Calculated properties

Li5Mn3P4 (space group P-4m2) was studied in r²SCAN (remark: the magnetic order is undecided), where its total magnetic moment per atom equals 0.34 Bohr magnetons per atom.
Within GGA-PBE, Cs2CaBi3 (space group P63/mmc) is found to have a total magnetic moment per atom of 0.00 Bohr magnetons per atom.
Within HSE, BeCr2S4 (space group Pnma) is found to have a total magnetic moment per atom of 0.86 Bohr magnetons per atom.
Within GGA-PBE, ZrGa4 (space group I4/mmm) is found to have a total magnetic moment per atom of 0.00 Bohr magnetons per atom.
Tl3SbS3 (space group R3m) was studied in r²SCAN+rVV10, where its total magnetic moment per atom equals 0.00 Bohr magnetons per atom.
LaNiIrAs2 (space group P4/nmm) was studied in r²SCAN, where its total magnetic moment per atom equals 0.00 Bohr magnetons per atom.
Within r²SCAN+rVV10, Ge4Te3Se (space group R3m) is found to have a total magnetic moment per atom of 0.00 Bohr magnetons per atom.
MnV4O5 (space group R-3m) was studied in r²SCAN+U, where its total magnetic moment per atom equals 0.00 Bohr magnetons per atom.
YAlHfO5 (space group C2/c) was studied in GGA-PBE, where its total magnetic moment per atom equals 0.00 Bohr magnetons per atom.
orthorhombic SiP2 (space group Pnma) was studied in r²SCAN, where its total magnetic moment per atom equals 0.00 Bohr magnetons per atom.
Within r²SCAN, TlMnSe2 (space group R-3m) is found to have a total magnetic moment per atom of 1.01 Bohr magnetons per atom.
Y2Pd3Si2 (space group Pbam) was studied in r²SCAN, where its total magnetic moment per atom equals 0.00 Bohr magnetons per atom.
Within HSE, AgLu2CuTe4 (space group R3m) is found to have a total magnetic moment per atom of 0.00 Bohr magnetons per atom.
Within GGA-PBE, IrSn4 (space group P3121) is found to have a total magnetic moment per atom of 0.00 Bohr magnetons per atom.
NiCuAl3 (space group P3m1) was studied in GGA-PBEsol, where its total magnetic moment per atom equals 0.00 Bohr magnetons per atom.
RbLiHg2Br6 (space group P1) was studied in r²SCAN+rVV10, where its total magnetic moment per atom equals 0.00 Bohr magnetons per atom.